Calculated properties

| crystal | space group | theory | remark | lead of parallel spins over the best other order [meV per magnetic atom] |
|---|---|---|---|---|
| MnPa2O6 | Immm | r2SCAN+U | - | -3 |
| rhombohedral CsMnO4V | R-3m, no. 166 | r2SCAN+U | - | -19 |
| NaMnF4 | C2/m | r2SCAN+rVV10 | the magnetic order is undecided | 0.0 |
| rhombohedral Co2Fe3La2Ni12 | R-3m, no. 166 | r2SCAN meta-GGA | - | 68 |
| Mn4Si | I4/m | r2SCAN meta-GGA | - | -208.9 |
| monoclinic FeMn2O4 | C2/c, no. 15 | r2SCAN meta-GGA | - | -172 |
| BiUTe | I4/mmm | r2SCAN+rVV10 | - | -5 |
| orthorhombic dibarium ferrite | Pmma, no. 51 | r2SCAN+U | - | -262 |
| monoclinic CsO8P2Ru | C2/m, no. 12 | r2SCAN meta-GGA | - | -66 |
| triclinic KO6Ti2V | P-1, no. 2 | r2SCAN+rVV10 | the magnetic order is undecided | 0.0 |
| tetragonal GeMn2 | I4/mmm, no. 139 | r2SCAN meta-GGA | - | -43 |
| orthorhombic CrK2S2 | Ibam, no. 72 | r2SCAN+rVV10 | - | -144 |
| monoclinic AgBa2FeS4 | P2_1/m, no. 11 | r2SCAN+rVV10 | - | -66.1 |
| triclinic Mg3Mn5O12 | P1, no. 1 | DFT (PBE) | - | -75 |
| monoclinic BaCoMnOS2 | P2_1/m, no. 11 | r2SCAN meta-GGA | - | -197 |
| hexagonal MnNbP | P-62m, no. 189 | r2SCAN meta-GGA | - | -217 |